First-principles data

Crystal	Space group	Theory	Result
C10H18N2O3	P21, no. 4	r²SCAN+rVV10 shifted to the HSE06 gap	static index of refraction (electronic only) 1.58; ε_inf 2.50; refractive index at 589 nm 1.59; optical anisotropy Δn in the long-wavelength limit 0.020; optical anisotropy Δn (589 nm) 0.020; νd 64
PuGeF7	P21	r²SCAN shifted to the HSE06 gap	refractive index for 589 nm light polarised at an angle of 28° to the a-axis 1.49; b-axis refractive index at 589 nm 1.49; refractive index at 589 nm at 39° to the c axis 1.51
RbLiInF5	C2/c, no. 15	DFT-r2SCAN	Rb 4p orbital occupancy per atom 6.0; Rb 4p-band center vs. VBM (occupied states) -6.26 eV; In 5s orbital occupancy per atom 0.4; In 5s-band center vs. VBM (occupied states) -3.86 eV; In 5p orbital occupancy per atom 0.5; In 5p-band center vs. VBM (occupied states) -2.15 eV
Ca6PdAg5	Cmmm, no. 65	DFT-r2SCAN	unscreened plasma energy of the conduction electrons 5.86 eV; lowest of the three principal unscreened plasma energies 5.81 eV; position of the lowest plasmon resonance 10.29 eV; negative of the ratio of the real to the imaginary part of the permittivity at 633 nm 1.5; solar absorptance αs (opaque) 29 %; luminous transmittance of a 10 nm thick film 52 %
Li4MnAlO6	C2, no. 5	r²SCAN+U	mean Bader atomic volume of lithium 2.8 Å^3; mean Bader atomic volume of manganese 6.4 Å^3; mean Bader atomic volume of aluminum 3.1 Å^3; mean Bader atomic volume of oxygen 12.8 Å^3
C5H4N6O4	Pca21, no. 29	r²SCAN+rVV10	mean Bader atomic volume of carbon 7.5 Å^3; mean Bader atomic volume of hydrogen 5.1 Å^3; mean Bader atomic volume of oxygen 14.5 Å^3; mean Bader atomic volume of nitrogen 12.6 Å^3
C8H12BrN3O3S	P21, no. 4	r²SCAN+rVV10	VB1–VB2 splitting 0.00 eV
CuMo3O10·H2O	Pnma, no. 62	r²SCAN+U	computed min. direct gap 2.35 eV